Simulation summary

SCAN+rVV10 run on C6At6 [P21/c] finished: theoretical smallest direct gap = 0.743 eV
HISS+SOC run on Li4LuSc3Te8 [C2/m] finished: theoretical smallest direct gap = 1.242 eV, hole mass (harmonic mean over directions) = 0.234 m_e